According to RPBE, Al-terminated θ-CuAl2(001)/N-terminated TaN(0001) (WC type) coincidence interface with S on the Cu site (one solute atom per 1.08 nm², matched at 3:15 surface cells, rotated by 15°, TaN strained by 0.1% and -3.7%) (remark: not checked against measurements; an idealized interface, with no sites tried inside the TaN; the solute relaxes over 1 Å off that site) has a segregation energy from its most stable form, off the lattice sites beside an empty Cu site, in bulk CuAl2 (negative if bound) (most stable site) of -1.47 eV.